When tetrarooseveltite (bismuth arsenate) is calculated with DFT-PBEsol, the electron band mass is 0.58 m₀.

When Al$_2$OTe$_2$ (space group Imm2) is calculated with rMGGAC, the electron band mass is 0.43 m₀.

We ran DFT-PBEsol on CdMn$_3$O$_4$ (space group Pmmm) (at the lattice parameters of Mg$_3$CdO$_4$) and found that its calculated band gap is 0.00 eV.

We ran MACE-MPA-0 (machine-learned potential) on Cr5Ir (space group P4/mmm) (+1.5% biaxial strain in the (001) plane) and found that its energy difference ΔE with respect to the unstrained lattice is 4.655 meV per atom and its mean in-plane stress (negative in compression) is 4.037 GPa.

We ran DFT-r2SCAN on silver dicyanamide (AgC$_2$N$_3$) (space group Pnma) (+2.4% biaxial strain parallel to (100)) and found that its first-shell N bond distance (max.) is 1.288 Å and its ε$_{zz}$ (z normal to the (100) plane) is -1.216 %.

When 1T-silicon ditelluride (under uniaxial strain of +2.4% in the [1$\bar{1}$00] direction) is calculated with r2SCAN+D3(BJ), the mean atomic volume is 28.0 Å3/atom.

We ran HSE06+D3 on PbZnTe2 (space group R3m) (-2% biaxial strain in the (0001) plane) and found that its lowest optical phonon frequency at Γ (imaginary shown as negative) is 21.78 1/cm.

We ran DFT-r2SCAN on Ni$_2$Mn$_3$CoFe$_2$ (space group R3m) (at the lattice parameters of Fe$_2$CoPd$_3$Ni$_2$) and found that its net magnetic moment μ is 2.53 μB/atom.

When GeSc2S4 (space group C2/m) (on the lattice of GeIn2S4) is calculated with DFT-PBEsol, the electron band mass is 0.67 m₀.

We ran DFT-PBEsol on Co2Ag2CuNi (space group C2/m) and found that its heat of formation is 0.27 eV/atom.

When CrPt2Cd (space group P4/mmm) (+2.4% uniaxial strain along [110], other dimensions held) is calculated with DFT-r2SCAN, the net magnetic moment μ is 0.00 μB/atom.

When Ru$_2$Ni$_4$CoSi$_4$ (space group P3m1) (at the lattice parameters of CoNi$_4$Ru$_2$Ge$_4$) is calculated with DFT-PBEsol, the electronic DOS in a window of about ±0.4 eV centered on the Fermi energy is 0.811 states/eV per atom.

When Ni4Cu5Al3 (space group P3m1) is calculated with MACE-MPA-0 (machine-learned potential), the heat of formation is -0.28 eV/atom.

We ran MACE-MPA-0 (machine-learned potential) on MnNi$_2$ (space group P$\bar{3}$m1) (remark: not the ground state) and found that its heat of formation is 0.03 eV/atom.

When L12 Co$_3$Pt (-0.8% biaxial strain parallel to (110)) is calculated with DFT-PBEsol, the electronic DOS in a window of about ±0.2 eV centered on the Fermi energy is 1.208 states/eV per atom, the Fermi velocity averaged over the Fermi surface is 3.070 10⁵ m/s, the spin polarization P close to the Fermi level is -63.38 %, the largest local spin magnetic moment μ$_{spin}$ is 1.719 μB, the μ$_{orb}$ of the most magnetic element is 0.069 μB and the energy difference ΔE with respect to the unstrained lattice is 2.440 meV per atom.

When GaAlPd$_5$Ag (space group I4mm) is calculated with PET-OMat-S (machine-learned potential), the heat of formation is -0.52 eV/atom.